reaction Rh(cod)* → Rh(cyclo[CH2CH2CHCHCH2CHCHCH])* + H* on Rh(211), cod: 1,5-cyclooctadiene; r2SCAN+rVV10//rev-vdW-DF2 (remark: this method puts whole depositions too far uphill; the slab's lower magnetic state isn't used); reaction energy relative to isolated adsorbed species, without coadsorbate interactions -0.33 eV
the gas-phase reaction WI → W + I; a collision-limit estimate on CCSD(T)//PBE0-D3(BJ) (remark: not checked against measurements; a ground state's spin is unsure); upper-bound log10 k(p→∞) at 200 °C, with k in s⁻¹ -16.3; upper-bound log10 k(p→∞) at 300 °C, with k in s⁻¹ -11.0; upper-bound log10 k(p→∞) at 400 °C, with k in s⁻¹ -7.3
reaction Al(CH3CH(CH2)CH3)(hfac)* → Al(hfac)* + CH3CH(CH2)CH3* on Al-terminated θ-CuAl2(001), hfac: hexafluoroacetylacetonate; harmonic transition-state theory on rev-vdW-DF2 (remark: this method missed its lab check on barriers); log10(k_f/s⁻¹) at 200 °C 0.4; log10(k_f/s⁻¹) at 300 °C 2.6; log10(k_f/s⁻¹) at 400 °C 4.2; log10 k_b (s⁻¹ per site, unit coverages) at 300 °C 10.0
oxygen vacancy (V_O) in amorphous indium gallium oxide with In:Ga = 1:5, 180-atom supercell, sample 7; HSE06 (relaxed in HSE06) + transition-state theory with r2SCAN prefactors (remark: a learned potential made the glass; not checked against measurements); log₁₀ D_eff (cm² s⁻¹) at 100 °C, accounting for trapping in charge state 0, with the Fermi level at the conduction-band minimum -20.0; log₁₀ D_eff (cm² s⁻¹) at 200 °C, accounting for trapping in charge state 0, with the Fermi level at the conduction-band minimum -16.2; log₁₀ D_eff (cm² s⁻¹) at 300 °C, accounting for trapping in charge state 0, with the Fermi level at the conduction-band minimum -13.8; log₁₀ D_eff (cm² s⁻¹) at 400 °C, accounting for trapping in charge state 0, with the Fermi level at the conduction-band minimum -12.2
(Zn, Sn)-codoped w-AlN with Zn on 8.33% and Sn on 8.33% of cation sites, zero stress, one Al40Zn4Sn4N48 special quasirandom structure (SQS); LDA (remark: not checked against measurements); a-axis lattice constant 3.130 Å; c lattice parameter 5.019 Å
exit-channel complex of the gas-phase NbCl5 + AlI3 → NbCl4I + AlClI2 ligand exchange, singlet state; ωB97X-D3(BJ); entropy difference ΔS vs. free reactants (298 K, 1 bar) -176.6 J/(mol K); additional inter-reactant Cl–Al bond distance 2.23 Å; Mayer bond order of the additional Cl–Al bond between the two reactants 0.71; sum of Hirshfeld charges on the atoms of the first reactant 0.12 e
single Cu adatom on Ru(0001) covered by one pseudomorphic Co layer; transition-state theory on r2SCAN+rVV10 with PBEsol's prefactor (remark: not checked against measurements; a lower site may have been missed; the program warned about an electronic state; the added element's arrangement is assumed); jump rate per path along the easiest diffusion direction at 25 °C 3.1e+10 s⁻¹; jump rate per path along the easiest diffusion direction at 100 °C 7.3e+10 s⁻¹
amorphous In-Ga-Zn-O (In:Ga:Zn = 1:3:2), Ga atom (bonded to 4 O; 2.84 Å from the defect) at interstitial H (charge -1; as H on metal; nearest metals Zn at 1.7 Å, Zn at 1.7 Å, Ga at 2.8 Å, Ga at 3.0 Å and Ga at 3.4 Å); HSE06 on r2SCAN geometries (remark: such values missed their lab check; a learned potential made the glass; usually not the lowest form at this charge); C_Q (e²qQ/h) of ⁷¹Ga -17.9 MHz
one Fe atom on free-standing graphene with a divacancy; rev-vdW-DF2 on r2SCAN+rVV10 geometries (remark: the same calculation in r2SCAN+rVV10 missed its lab check); E_bind at the most favourable binding site, free-atom reference, positive when bound 5.60 eV; relative energy of the deepest site (zero: adatom on pristine sheet) -5.06 eV
Ru(OH)(a) → RuO(a) + H(a) on the Al-terminated (100) face of RuAl; rev-vdW-DF2; stretched O-H bond length in the TS geometry (bond breaking) 1.36 Å; imaginary frequency of the transition state (magnitude, rigid slab) 1369 cm-1; net QTAIM charge on the adsorbate in the transition state -2.36 e; zero-point energy correction to the forward activation energy -0.13 eV
polar orthorhombic (Pca21) HfO2 with Ca on 6.25% of the cation sites and compensating vacancies on 3.12% of the O sites, stress-free, one quasi-random Hf30Ca2O62 cell; r2SCAN+rVV10; crystal density 9.967 g/cc; effective infrared-active mode frequency 305 cm-1
elementary step CH3CH2CH2* → CH3CHCH2* + H* over the silicon-terminated (021) facet of C49-phase TiSi2 (axis convention a < c < b); harmonic transition-state theory on rev-vdW-DF2 (remark: this method missed its lab check on barriers); log10(k_f/s⁻¹) at 200 °C -1.6; log10(k_f/s⁻¹) at 300 °C 0.9; log10(k_f/s⁻¹) at 400 °C 2.6; log10 k_b (s⁻¹ per site, unit coverages) at 300 °C 3.5
amorphous In-Ga-Zn-O (In:Ga:Zn = 1:3:6), Zn atom (bonded to 4 O; 3.75 Å from the defect) at an O vacancy (charge +2; the missing O was bonded to 1 In, 2 Ga and 1 Zn; nearest metals Zn at 2.3 Å, In at 2.6 Å, Ga at 2.8 Å, Ga at 2.9 Å and Ga at 3.1 Å); r2SCAN (remark: not checked against measurements; a learned potential made the glass; without the cell's charged background, about 0.2 eV higher per unit of positive charge; with the core hole its sign may differ); initial-state Zn 1s binding energy relative to the average for zinc in the defect-free film 0.31 eV; Zn 1s BE shift (initial state only, same atom, defective minus pristine) 0.08 eV
substitutional fluorine impurity (F_O) in amorphous In-Ga-Zn-O of composition In:Ga:Zn = 1:4:1, averaged over sites; r2SCAN (remark: a learned potential made the glass; not checked against measurements; some of its traps are shallow in r2SCAN, and may ionise in a larger cell); transition level ε(1+/1-) measured down from the CBM -0.67 eV
alpha-quartz silica, aluminum incorporated on the silicon sublattice adjacent to carbon incorporated on the oxygen sublattice, in the q = +3 charge state; r2SCAN (remark: such values missed their lab check); O 1s binding energy shift relative to defect-free bulk in the initial-state approximation (single atom 1.1 Å from the defect centre) 6.93 eV; O 1s binding energy shift relative to defect-free bulk in the initial-state approximation (single atom 2.0 Å from the defect centre) 1.76 eV; O 1s binding energy shift relative to defect-free bulk in the initial-state approximation (single atom 2.1 Å from the defect centre) 1.56 eV; Si 2p binding energy shift relative to defect-free bulk in the initial-state approximation (single atom 3.3 Å from the defect centre) 3.90 eV; O 1s binding energy shift relative to defect-free bulk in the initial-state approximation (single atom 3.3 Å from the defect centre) 3.42 eV; Si 2p binding energy shift relative to defect-free bulk in the initial-state approximation (single atom 3.4 Å from the defect centre) 3.08 eV
the reaction Mo(cyclo[CCHCHCHCH])(CO)2(NO)* → Mo(CO)2(NO)* + cyclo[CCHCHCHCH]* on Mo(321); harmonic transition-state theory on optB88-vdW//rev-vdW-DF2 (remark: the same calculation in rev-vdW-DF2 missed its lab check on barriers; the path may rise further; the barrier may be far too high, as the path may not begin at the reactant's lowest pose; only an estimate, as no saddle converged); log10(k_f/s⁻¹) at 200 °C -4.6; log10(k_f/s⁻¹) at 300 °C -1.2; log10(k_f/s⁻¹) at 400 °C 1.2; log10 k_b (s⁻¹ per site, unit coverages) at 300 °C -6.1
interstitial H in amorphous Sn-Zn-O with an Sn/Zn atomic ratio of 1/2, 0 charge state, H–Zn bond lengths 1.74 Å and 1.81 Å, shortest H···O distance 2.27 Å; r2SCAN (remark: a learned potential made the glass); net charge on H by Bader partitioning -0.16 e
organosilicate glass (SiCOH) with one methyl group to three Si (modelled as Si30C10O55H30), one Cl2 molecule, at one cell's bottleneck, centred 0.96 Å from the nearest atom of the undisturbed glass, closest contact Cl to H 2.58 Å; r2SCAN+rVV10 (remark: the glass is a bond-switching model; a lower path may be missing); site-to-site jump distance across the barrier 1.8 Å; maximum displacement of any glass atom between the initial and final states of the hop 1.1 Å; barrier height of that single hop above the higher of its two minima, at coarser numerical settings 0.08 eV; saddle-point energy of that single hop relative to its lower-energy endpoint (lower-precision settings) 0.18 eV
cleavage of the MoBr2–CO bond in gas-phase MoBr2(CO); ωB97M-V//ωB97X-D3(BJ) (remark: not checked against measurements); bond dissociation energy at 0 K 1.03 eV
nickel monoaluminide(111) (#221), Ni atom 1.36 Å beneath the outermost atom of a slab with a stepped cut, thickness 16.5 Å, in-plane cell 4.05 Å × 7.01 Å; r2SCAN; QTAIM atomic charge -1.98 e; shortest Ni-Al interatomic distance 2.445 Å
an O vacancy holding two H in amorphous In-Ga-Zn oxide (In:Ga:Zn = 5:1:3), Fermi level at the conduction band minimum, against ½O2 and ½H2; HSE06 (remark: a learned potential made the glass; not checked against measurements); formation energy standard deviation among defect sites, charge +2 0.33 eV; formation energy standard deviation among defect sites, charge 0 0.59 eV
In-Zn-O in the amorphous phase (In:Zn at. ratio 1:5), Zn atom (bonded to 4 O at 1.91 to 2.01 Å) (the higher in coupling of 2 such), pristine structure from quench run 2; HSE06 on r2SCAN geometries (remark: such values missed their lab check; a learned potential made the glass); ⁶⁷Zn quadrupole coupling C_Q (eQV_zz/h) 15.5 MHz
reaction Ir(CH2CHCH2)* + O* → Ir(CH2CCH2)* + OH* on the Ir(111) surface; harmonic transition-state theory on rev-vdW-DF2 (remark: this method missed its lab check on barriers); log10(k_f/s⁻¹) at 200 °C, per site at unit coverages -4.5; log10(k_f/s⁻¹) at 300 °C, per site at unit coverages -1.6; log10(k_f/s⁻¹) at 400 °C, per site at unit coverages 0.5; log10 k_b (s⁻¹ per site, unit coverages) at 300 °C 4.2
Si(110) slab with one H adsorbed on each Si atom of the top layer, reaction Si-H* + MoO2Cl2 → Si-Cl* + MoHO2Cl, lateral cell area: 1.25 nm²; HSE06-D3(BJ)//r2SCAN+rVV10 (remark: r2SCAN+rVV10 missed its lab check on barriers); reaction barrier from the adsorbed state 1.26 eV; E_TS relative to the separated reactants 0.76 eV
gas-phase reaction In(iPr)3 → InH(iPr)2 + propene; ωB97M(2)//PBE0-D3(BJ) (remark: not checked against measurements); 298 K reaction enthalpy 82.7 kJ/mol
tungsten disilicide, ledge along [3-31] on the (110)-oriented surface, C11b structure, unreconstructed, one layer high, from the vicinal (3 2 -3) surface with terraces 5.7 Å wide, for the W atom with 9 neighbours within 3.13 Å; PBEsol; displacement u_⊥ from the bulk lattice site (normal to the vicinal plane, positive outwards) -0.03 Å; average bond length change relative to bulk -0.4 %; centre of the occupied d band (ε_d − E_F) -2.66 eV
single Ca atom on a freestanding h-BN sheet, one layer thick, with one B atom removed; r2SCAN+rVV10 (remark: not checked against measurements; leaving the opening costs more); trans-sheet penetration energy barrier measured from the as-landed position 3.35 eV
In-Zn-O in the amorphous phase (In:Zn at. ratio 2:1), O atom (bonded to 2 In and 2 Zn; 3.98 Å from the defect) at an O vacancy holding two H (charge +2; as one H on metal and a hydroxyl; the missing O was bonded to 4 In; nearest metals In at 2.1 Å, In at 2.2 Å, In at 2.7 Å, In at 3.1 Å and In at 3.5 Å); r2SCAN (remark: not checked against measurements; a learned potential made the glass; without the cell's charged background, about 0.2 eV higher per unit of positive charge; with the core hole its sign may differ); initial-state O 1s binding energy relative to the average for oxygen in the defect-free film -0.28 eV; O 1s BE shift (initial state only, same atom, defective minus pristine) 0.00 eV
clean AlAs(110), band of the symmetric C-H stretch of CH3 bonded to C (3 modes per cell) at the reacting site after the step AsH2C(CH3)3(g) → AsHC(CH3)3* + H* (at two bonded surface atoms (bare Al and bare As)), lateral cell size 1.4 nm²; PBEsol (remark: the product may have lower forms); average length of the stretching bonds 1.107 Å
gallium nitride, nickel incorporated on the gallium sublattice, charge state 0, 3 unpaired spins, defect concentration 1e20 cm⁻³; PBEsol (partly with r2SCAN force constants) + T-matrix and Boltzmann transport (remark: the same calculation in r2SCAN missed its lab check; leaves out scattering by the defect's spin or reorientation); mean phonon-defect scattering rate τ⁻¹ at 1 THz from the force-constant perturbation V_K alone 0.0068 ns⁻¹; mean phonon-defect scattering rate τ⁻¹ at 1.5 THz from the force-constant perturbation V_K alone 0.038 ns⁻¹; mean phonon-defect scattering rate τ⁻¹ at 2 THz from the force-constant perturbation V_K alone 0.13 ns⁻¹; mean phonon-defect scattering rate τ⁻¹ at 3 THz from the force-constant perturbation V_K alone 0.90 ns⁻¹; mean phonon-defect scattering rate τ⁻¹ at 4 THz from the force-constant perturbation V_K alone 7.0 ns⁻¹; mean phonon-defect scattering rate τ⁻¹ at 6 THz from the force-constant perturbation V_K alone 22 ns⁻¹
C14 MgIr2, r2SCAN-relaxed structure; LAK + Boltzmann transport with a constant relaxation time (remark: the same calculation in r2SCAN missed its lab check on Hall coefficients for a constant mean free path); ordinary Hall coefficient for B ∥ a and ω_cτ ≪ 1 at 295 K (R_H < 0 for electrons) 1.98 ×10⁻¹⁰ m³/C; low-field ordinary Hall coefficient R_H at 295 K for B ∥ c 5.42 ×10⁻¹⁰ m³/C; orientationally averaged weak-field ordinary Hall coefficient at 295 K 3.13 ×10⁻¹⁰ m³/C
gas-phase dissociative ionization e⁻ + AlCl(NHtBu) → Al(NHtBu) + Cl⁺ + 2 e⁻; CCSD(T)//ωB97X-D3(BJ) (remark: not checked against measurements); thermodynamic threshold energy at 0 K 16.20 eV